First-principles data

When Ba2SiS4 (P2_1/m, #11) is calculated with PBEsol, the mean electron mass is 0.91 m_e.

When a P atom occupying an As lattice site (P(As)) in Ni5SiAs (P4/mmm, #123) (substitution level 1/4) is calculated with HSE06 (remark: doubtful: it includes the strain energy of another functional's geometry), the substitution energy is -0.82 eV.

When the (11-20) surface plane of HfZr2TiN4 (P3m1, #156) (7.7 Å thick film) is calculated with MS1 (remark: doubtful: it includes the strain energy of another functional's geometry), the surface energy is 2.43 J/m2.

We ran MACE-MPA-0 (machine-learned potential) on Cs3TaO4 (I-42m, #121) (remark: without LO-TO splitting) and found that its top optical phonon is 776 cm-1.

We ran r2SCAN on TaIrCu2Ni2 (Imm2) and found that its density of states within about 0.4 eV of the Fermi level is 0.704 states/eV per atom and its energy of mixing from TaIrCu4 and TaIrNi4 in the F-43m structure is 20.75 meV/atom.

We ran r2SCAN on a neutral Pd-on-Al antisite in Y3PdNiCuAl3 (P3) (27-atom cell, from the pure elements) and found that its defect formation energy is -0.09 eV.

We ran PBEsol on Nb4ZnSi (P4/mcc, #124) and found that its energy of formation is -0.33 eV/atom.

We ran optB88-vdW on a neutral Sb-on-Br antisite in La5Sb3Br (P63/mcm) (36-atom cell) and found that its density of states within about 0.4 eV of the Fermi level is 0.732 states/eV per atom.